Within DFT-r2SCAN, MgCrH6 (R-3) is found to have a net magnetic moment of 0.3 μB per atom.